Calculated properties

formula	space group	system	functional	remark	surface energy σ [J/m²]
W2TiB4	#71	(110) surface	DFT (r2SCAN)	-	2.67
BeWN2	P63mc	(20-21) surface	DFT (r2SCAN)	may be polar	2.64
Mo9Hf7Si8	#6	(12-2) surface	DFT (r2SCAN)	-	2.39
barium trititanate (BaTi3O7)	#12	(40-1) surface	DFT (r2SCAN)	-	0.72